Simulation summary

- 2H-tantalum disulfide (P63/mmc, no. 194), N_S, 1 in every 16 substituted: optB88-vdW (remark: doubtful) electronic density of states near the Fermi level (within about 0.4 eV) 0.622 states/eV per atom
- trigonal Al2PAs (P3m1, no. 156), neutral P_Al (site 3 of 6), cell size N_atoms = 48: DFT-HSE06 computed largest spacing between adjacent energy levels near the Fermi level 0.442 eV, computed highest occupied to lowest unoccupied eigenvalue gap 0.442 eV
- orthorhombic SnGeSe2 (Pmc21, no. 26): PBE0@PBE computed electronic band gap 1.71 eV
- C49 TiSi2 (Cmcm), (100) surface, 8.9 Å film: DFT-PBE electronic density of states near the Fermi level (within about 0.2 eV) 0.584 states/eV per atom
- Al3PAs2 (I-4m2), (100) surface, 4.0 Å film: DFT-r2SCAN (remark: doubtful: it includes the strain energy of another functional's geometry) surface energy 0.73 J m⁻²
- rock-salt HfC (Fm-3m): DFT-PBEsol electronic density of states near the Fermi level (within about 0.2 eV) 0.145 states/eV per atom
- tetragonal NiMnO2 (P4/mmm, no. 123): DFT-PBE (remark: not the ground state) average volume per atom 10.0 Å³ per atom
- Sn4GeSeTe4 (R3m), (11-20) surface, 6.6 Å film: DFT-PBE valence band maximum below the vacuum level 4.63 eV
- fluorite-type titanium hydride, (111)-oriented surface, 10.2 Å thick: DFT-PBE vacuum work function 4.16 eV
- orthorhombic SnPbHg2 (Cmmm, no. 65): DFT-PBEsol formation enthalpy 0.00 eV/atom
- low cristobalite (silica), (100)-oriented surface, 10.2 Å thick: non-SCC DFTB (tight binding) surface energy 1.10 J m⁻²; vs experiment: SiO2 (phase not stated): mean surface energy 0.287 J/m²
- trigonal AlGaN2 (P3m1, no. 156), P_N (next to 3 Al and 1 Ga), 1 in every 18 substituted: DFT-PBEsol substitutional energy 3.43 eV
- tetragonal Zr2CaPbO6 (I-42m, no. 121): DFT (LDA) formation enthalpy -3.32 eV/atom
- double perovskite NbScBa2O6 (Fm-3m, no. 225), Sr_Sc, 1 in every 4 substituted: vdW-DF net spin magnetisation per cell 1 μ_B, maximum local spin moment 0.159 μ_B
- Ga8Al2AsP3Sb6 (P1): DFT-PBE density 4.770 g/cm^3, average nearest-neighbour interatomic distance 2.518 Å, a-axis lattice constant 7.268 Å, lattice constant b 8.422 Å, unit-cell parameter c 9.405 Å, average distance between As and its 4 nearest neighbours 2.525 Å
- cubic potassium borohydride (F-43m, no. 216), (110)-oriented surface, 9.5 Å thick: DFT (LDA) surface energy 0.35 J m⁻²
- aluminum antimonide, (110)-oriented surface, 13.1 Å thick: HSE06@PBE computed electronic band gap 1.27 eV; vs experiment: bulk AlSb (zincblende, F-43m): band gap 1.58 eV (300 K)
- In4TeSeS2 (Cm), sheet, 1 layer: DFT (LDA) computed Eg (direct) 1.210 eV
- orthorhombic WTa2CN2 (Amm2, no. 38), (010)-oriented surface, 4.4 Å thick: DFT-PBEsol computed electronic band gap 0.00 eV
- rhombohedral CaSrBr2Cl2 (R3m, no. 160): rev-vdW-DF2 computed electronic band gap 4.34 eV
- triclinic Sn3ZrSe3S5 (P1, no. 1): PET-MAD-S 1.6+D3(BJ) (machine-learned potential) VRH shear modulus G 20.11 GPa, VRH-averaged elastic modulus E 50.85 GPa, largest normal-mode wavenumber at the simulation cell's Brillouin-zone center 336.8 cm^-1, mixing enthalpy with respect to P-3m1 ZrSn3Se8 and P-3m1 ZrSn3S8 5.724 meV per atom, Poisson's ratio νH in the Hill approximation 0.264
- tetragonal SiS2 (I-42d), (110) surface, 12.0 Å film: HSE06@PBE valence band maximum below the vacuum level 7.53 eV
- Cs2O (R-3m), (11-20) surface, 6.4 Å film: PET-OMAD-S (machine-learned potential) surface energy 0.19 J m⁻²
- monoclinic RuZrSrBaO6 (Cm, no. 8): DFT-r2SCAN magnetic moment 0.20 μB per atom